H-loss channel forming Fe(CO)2⁻ in DEA to gaseous FeH(CO)2
functional: PBE0-D3(BJ)//ωB97X-D3(BJ)
remark: not checked against measurements; a ground state's spin is unsure
thermodynamic threshold energy at 0 K: 1.36 eV

gas-phase dissociative ionization e⁻ + BBr3(OMe2) → BBr3⁺ + Me2O + 2 e⁻
functional: ωB97M-V//ωB97X-D3(BJ)
remark: not checked against measurements
thermodynamic threshold energy at 0 K: 10.98 eV

reaction ICl2(g) + e⁻ → ICl⁺(g) + Cl⁻(g) + e⁻
functional: ωB97M-V//ωB97X-D3(BJ)
remark: not checked against measurements
thermodynamic threshold energy at 0 K: 7.19 eV

gas-phase ion-pair formation e⁻ + MoCpH(CO)3 → MoH(CO)3⁺ + Cp⁻ + e⁻
functional: r²SCAN-D4//ωB97X-D3(BJ)
remark: not checked against measurements
thermodynamic threshold energy at 0 K: 10.45 eV

gas-phase dissociative electron attachment e⁻ + TeHEt → TeEt + H⁻
functional: CCSD(T)//ωB97X-D3(BJ)
remark: not checked against measurements
thermodynamic threshold energy at 0 K: 1.99 eV

the gas-phase ion-pair formation e⁻ + SiF2(NMe2) → SiF2⁻ + NMe2⁺ + e⁻
functional: B2GP-PLYP-D3(BJ)//ωB97X-D3(BJ)
remark: not checked against measurements; a ground state's spin is unsure; the ion is taken intact, though it has a lower isomer
thermodynamic threshold energy at 0 K: 10.65 eV

gas-phase dissociative ionization e⁻ + GaCl(OEt) → GaCl + OEt⁺ (rearranged) + 2 e⁻
functional: ωB97M-V//ωB97X-D3(BJ)
remark: not checked against measurements
thermodynamic threshold energy at 0 K: 7.61 eV

gas-phase dissociative electron attachment e⁻ + AsH2(OEt) → AsH2 + OEt⁻
functional: CCSD(T)//ωB97X-D3(BJ)
remark: not checked against measurements
thermodynamic threshold energy at 0 K: 1.22 eV

the gas-phase dissociative electron attachment e⁻ + GaHF2 → GaHF⁻ + F
functional: B2GP-PLYP-D3(BJ)//ωB97X-D3(BJ)
remark: not checked against measurements
thermodynamic threshold energy at 0 K: 3.82 eV

gas-phase ion-pair formation e⁻ + Al(SiMe3)Cl2 → AlCl2⁻ + SiMe3⁺ + e⁻
functional: r²SCAN-D4//ωB97X-D3(BJ)
remark: not checked against measurements
thermodynamic threshold energy at 0 K: 7.05 eV

reaction RuFCl(g) + e⁻ → RuCl⁺(g) + F⁻(g) + e⁻
functional: B2GP-PLYP-D3(BJ)//ωB97X-D3(BJ)
remark: not checked against measurements
thermodynamic threshold energy at 0 K: 9.65 eV

gas-phase dissociative electron attachment e⁻ + OsMe2 → OsMe + CH3⁻
functional: ωB97M-V//ωB97X-D3(BJ)
remark: not checked against measurements
thermodynamic threshold energy at 0 K: 2.63 eV

gas-phase dissociative electron attachment e⁻ + Nb(NtBu)F → Nb(NtBu) + F⁻
functional: r²SCAN-D4//ωB97X-D3(BJ)
remark: not checked against measurements
thermodynamic threshold energy at 0 K: 2.71 eV

gas-phase dissociative ionization e⁻ + HfCp(NMe2)2 → Hf(NMe2)2⁺ + Cp + 2 e⁻
functional: ωB97M-V//ωB97X-D3(BJ)
remark: not checked against measurements
thermodynamic threshold energy at 0 K: 10.04 eV

the gas-phase dissociative electron attachment e⁻ + CrCl → Cr⁻ + Cl
functional: B2GP-PLYP-D3(BJ)//ωB97X-D3(BJ)
remark: not checked against measurements
thermodynamic threshold energy at 0 K: 3.37 eV

the gas-phase dissociative electron attachment e⁻ + SiH(NCO) → SiH⁻ + NCO
functional: CCSD(T)//ωB97X-D3(BJ)
remark: not checked against measurements
thermodynamic threshold energy at 0 K: 3.45 eV

the gas-phase dissociative electron attachment e⁻ + Si(O)H2 → Si(O)H⁻ + H
functional: CCSD(T)//ωB97X-D3(BJ)
remark: not checked against measurements
thermodynamic threshold energy at 0 K: 1.50 eV

gas-phase dissociative ionization e⁻ + SeHMe → SeH⁺ + CH3 + 2 e⁻
functional: ωB97M-V//ωB97X-D3(BJ)
remark: not checked against measurements
thermodynamic threshold energy at 0 K: 12.40 eV

C2H3⁻ formation by dissociative electron capture in gaseous GeH(vinyl) with loss of neutral GeH
functional: CCSD(T)//ωB97X-D3(BJ)
remark: not checked against measurements
thermodynamic threshold energy at 0 K: 2.49 eV

F-loss channel forming TiF2⁻ in DEA to gaseous TiF3
functional: CCSD(T)//ωB97X-D3(BJ)
remark: not checked against measurements
thermodynamic threshold energy at 0 K: 5.37 eV

gas-phase ion-pair formation e⁻ + AcOtBu → CH3C(O)OC(CH3)2⁺ + CH3⁻ + e⁻, parent molecule: tert-butyl acetate
functional: ωB97M-V//ωB97X-D3(BJ)
remark: not checked against measurements
thermodynamic threshold energy at 0 K: 9.89 eV

reaction SnO(OH)2(g) + e⁻ → Sn(OH)2(g) + O⁻(g)
functional: B2GP-PLYP-D3(BJ)//ωB97X-D3(BJ)
remark: not checked against measurements
thermodynamic threshold energy at 0 K: 0.99 eV

the gas-phase dissociative electron attachment e⁻ + InEt2(hmds) → InEt(hmds) + C2H5⁻, hmds: bis(trimethylsilyl)amido
functional: r²SCAN-D4//ωB97X-D3(BJ)
remark: not checked against measurements
thermodynamic threshold energy at 0 K: 2.57 eV

gas-phase electron–SiF4 collision process yielding the SiF3⁺ fragment ion, a neutral F atom and 2 free electrons
functional: ωB97M-V//ωB97X-D3(BJ)
remark: not checked against measurements
thermodynamic threshold energy at 0 K: 16.02 eV

the gas-phase dissociative ionization e⁻ + CHFCl → CHCl⁺ + F + 2 e⁻
functional: PBE0-D3(BJ)//ωB97X-D3(BJ)
remark: not checked against measurements
thermodynamic threshold energy at 0 K: 14.04 eV

the gas-phase dissociative ionization e⁻ + InFBr → InF⁺ + Br + 2 e⁻
functional: B2GP-PLYP-D3(BJ)//ωB97X-D3(BJ)
remark: not checked against measurements
thermodynamic threshold energy at 0 K: 11.27 eV

gas-phase dissociative electron attachment e⁻ + In(NHMe) → In⁻ + NHMe
functional: B2GP-PLYP-D3(BJ)//ωB97X-D3(BJ)
remark: not checked against measurements; an atom's spin-orbit lowering may be too small
thermodynamic threshold energy at 0 K: 2.52 eV

gas-phase dissociative electron attachment e⁻ + AlCpH2 → AlCpH + H⁻
functional: ωB97M-V//ωB97X-D3(BJ)
remark: not checked against measurements
thermodynamic threshold energy at 0 K: 2.64 eV

gas-phase dissociative electron attachment e⁻ + SiHMe → SiMe + H⁻
functional: r²SCAN-D4//ωB97X-D3(BJ)
remark: not checked against measurements
thermodynamic threshold energy at 0 K: 2.40 eV

gas-phase dissociative ionization e⁻ + Mo(iPrCp) → Mo + iPrCp⁺ (rearranged) + 2 e⁻
functional: ωB97M-V//ωB97X-D3(BJ)
remark: not checked against measurements
thermodynamic threshold energy at 0 K: 9.33 eV

gas-phase reaction e + SnH2(C2H4) → SnH(C2H4) + H⁺ + 2e
functional: PBE0-D3(BJ)//ωB97X-D3(BJ)
remark: not checked against measurements
thermodynamic threshold energy at 0 K: 16.10 eV

the gas-phase ion-pair formation e⁻ + RuH2(CO) → RuH(CO)⁺ + H⁻ + e⁻
functional: PBE0-D3(BJ)//ωB97X-D3(BJ)
remark: not checked against measurements
thermodynamic threshold energy at 0 K: 10.22 eV